ordered CdSe0.5S0.5 (P-4m2), +0.75% biaxial strain in the (001) plane by PBEsol → calculated smallest direct gap 0.684 eV
alpha-Si3N4 (P31c), +0.8% uniaxial strain along [0001] by GFN1-xTB (tight binding) → mean electron effective mass 0.92 electron masses [experimental value: Si3N4 (amorphous): electron mass = 0.5 m_e (film, approximate value)]
ordered Sn0.5Si0.5O2 (P-3m1) by PBEsol+D3(BJ) → calculated band gap 1.96 eV
Zr2Mo3C3Sn2 (P3m1) by LAK → density of states within about 0.2 eV of the Fermi level 0.601 states/eV per atom